HSE06 hybrid DFT gives Hf substituting for Ta in TaRhAl2 in P4/mmm (1 in 8) a near-Fermi-level density of states (DOS, window half-width ≈ 0.4 eV) of 0.237 states/eV per atom.

HSE12 predicts that the Ni_{Cu} defect in Zn6CuIr in Pmm2, #25 (on 1 of 4 sublattice sites) has a near-Fermi-level density of states (DOS, window half-width ≈ 0.4 eV) of 0.218 states/eV per atom.

r2SCAN meta-GGA predicts that the Ga_{Sn} defect (site 3 of 4) in Sn9La2Mg in P4/mmm, #123 (on 1 of 18 sublattice sites) has a near-Fermi-level density of states (DOS, window half-width ≈ 0.4 eV) of 0.465 states/eV per atom.

DFT (PBEsol) gives the P_{S} defect (next to 3 In and 1 Rh) in In2RhS4 in Imma, #74 (on 1 of 16 sublattice sites) a near-Fermi-level density of states (DOS, window half-width ≈ 0.4 eV) of 0.252 states/eV per atom.

MS0 predicts that SnGe2 in Cmcm, #63 has a near-Fermi-level density of states (DOS, window half-width ≈ 0.4 eV) of 0.178 states/eV per atom.

HSE06 hybrid DFT gives a neutral W-on-Al antisite (site 1 of 6) in TiNbW2Al12 in Pmmm (32-atom cell) a near-Fermi-level density of states (DOS, window half-width ≈ 0.4 eV) of 0.242 states/eV per atom.

r2SCAN meta-GGA gives the V_{Si}^0 defect (5-fold site) in Pd2ZrSi2 in Cmc2_1, #36 (30 atoms per supercell) a near-Fermi-level density of states (DOS, window half-width ≈ 0.4 eV) of 0.443 states/eV per atom.

BEEF-vdW gives InTi4N2S in Amm2, #38 a near-Fermi-level density of states (DOS, window half-width ≈ 0.4 eV) of 0.518 states/eV per atom.

DFT (PBEsol) predicts that the Mn_{Cu} defect in CuPt6Hf in P4/mmm, #123 (on 1 of 4 sublattice sites) has a near-Fermi-level density of states (DOS, window half-width ≈ 0.4 eV) of 0.750 states/eV per atom, an electron spin polarization in an energy window around E_F of 5.64 % and a largest atomic spin magnetic moment of 3.797 μ_B.

DFT-LDA predicts that IrBa4S6 in R-3c, #167 (remark: doubtful: the average over energy may be far from the value at the Fermi level itself, and can even change the other way) has a near-Fermi-level density of states (DOS, window half-width ≈ 0.4 eV) of 0.588 states/eV per atom.

r2SCAN meta-GGA predicts that a neutral In vacancy in Y6PtIn2 in P-62m (27-atom cell) has a near-Fermi-level density of states (DOS, window half-width ≈ 0.4 eV) of 1.284 states/eV per atom.

r2SCAN meta-GGA predicts that NbFe2In in Fm-3m has a near-Fermi-level density of states (DOS, window half-width ≈ 0.4 eV) of 0.362 states/eV per atom.

r2SCAN meta-GGA predicts that SnSc6Se5 in C2/m, #12 has a near-Fermi-level density of states (DOS, window half-width ≈ 0.4 eV) of 0.545 states/eV per atom.

optB88-vdW gives the Sb_{Sn} defect in Sn4Pt4Ba3 in I-43m, #217 (with 12.5% antimony) a near-Fermi-level density of states (DOS, window half-width ≈ 0.4 eV) of 0.579 states/eV per atom.

r2SCAN+SOC predicts that Hf substituting for Ti (site 2 of 3) in TiCu2Al in P4mm (1 in 12) has a near-Fermi-level density of states (DOS, window half-width ≈ 0.4 eV) of 0.426 states/eV per atom.

DFT-LDA gives the Sc_{Sb}^0 defect in Sc4SbS3 in P6_3/mmc, #194 (48 atoms per supercell) a near-Fermi-level density of states (DOS, window half-width ≈ 0.4 eV) of 0.550 states/eV per atom.

r2SCAN+SOC predicts that a neutral Mo-on-Nb antisite (site 4 of 5) in TaNb14Mo in P4/mmm (32-atom cell) has a near-Fermi-level density of states (DOS, window half-width ≈ 0.4 eV) of 1.259 states/eV per atom.

HISS predicts that Ag substituting for Ru in BaRuIn3 in R-3m (1 in 7) has a near-Fermi-level density of states (DOS, window half-width ≈ 0.4 eV) of 0.372 states/eV per atom.

r2SCAN meta-GGA predicts that Ge2SiC in R3m, #160 has a near-Fermi-level density of states (DOS, window half-width ≈ 0.4 eV) of 0.098 states/eV per atom.

r2SCAN+SOC predicts that Mo2RhPt in Pmm2 has a near-Fermi-level density of states (DOS, window half-width ≈ 0.4 eV) of 0.605 states/eV per atom.

DFT (PBEsol) predicts that a neutral O interstitial in CaZnAl in C2/m (36-atom cell) has a near-Fermi-level density of states (DOS, window half-width ≈ 0.4 eV) of 0.468 states/eV per atom.

r2SCAN+D3(BJ)-ATM predicts that ZrSeTe in Cm, #8 has a near-Fermi-level density of states (DOS, window half-width ≈ 0.4 eV) of 0.175 states/eV per atom.

r2SCAN+SOC predicts that Ta substituting for Sc in Sc2MoSi2 in P4/mbm (1 in 12) has a near-Fermi-level density of states (DOS, window half-width ≈ 0.4 eV) of 0.535 states/eV per atom.

optPBE-vdW gives a neutral H interstitial in ZrTi3Fe4 in P4/mmm (32-atom cell) a near-Fermi-level density of states (DOS, window half-width ≈ 0.4 eV) of 0.618 states/eV per atom, an electron spin polarization in an energy window around E_F of 4.52 %, a M_tot per cell of 0.583 μ_B and a largest atomic spin magnetic moment of 0.274 μ_B.

HISS gives the V_{Co}^0 defect (site 1 of 2) in Co3RuSi8 in Fmmm, #69 (24 atoms per supercell) a near-Fermi-level density of states (DOS, window half-width ≈ 0.4 eV) of 0.267 states/eV per atom.

r2SCAN meta-GGA gives PtNiNb2Si4 in P-4m2, #115 a near-Fermi-level density of states (DOS, window half-width ≈ 0.4 eV) of 0.512 states/eV per atom and an enthalpy of mixing ΔH_mix from the P4/nmm end members NbNiSi2 and NbPtSi2 of -22.66 meV atom⁻¹.

r2SCAN+rVV10+SOC predicts that TaWMoN3 in P3 has a near-Fermi-level density of states (DOS, window half-width ≈ 0.4 eV) of 0.573 states/eV per atom.

DFT (PBEsol) predicts that the Sn_{W} defect (11-fold site) in Al4W in Cm, #8 (on 1 of 6 sublattice sites) has a near-Fermi-level density of states (DOS, window half-width ≈ 0.4 eV) of 0.289 states/eV per atom.

r2SCAN meta-GGA predicts that Mo2BC in Cmcm has a near-Fermi-level density of states (DOS, window half-width ≈ 0.4 eV) of 0.366 states/eV per atom.

HSE06 hybrid DFT gives a neutral Ge vacancy (site 1 of 3) in La2Pd3Ge5 in C2/c (40-atom cell) a near-Fermi-level density of states (DOS, window half-width ≈ 0.4 eV) of 0.277 states/eV per atom.

HISS gives the Sb_{Fe} defect in L12 PtFe3 in Pm-3m, #221 (on 1 of 24 sublattice sites) (remark: doubtful: the cell isn't fully relaxed) a near-Fermi-level density of states (DOS, window half-width ≈ 0.4 eV) of 0.293 states/eV per atom, an electron spin polarization in an energy window around E_F of -24.80 %, a M_tot per cell of 76.25 μ_B and a largest atomic spin magnetic moment of 3.421 μ_B.

HSE06 hybrid DFT gives a neutral P vacancy (site 2 of 3) in In6Al2N5P3 in Cm (32-atom cell) a near-Fermi-level density of states (DOS, window half-width ≈ 0.4 eV) of 0.099 states/eV per atom.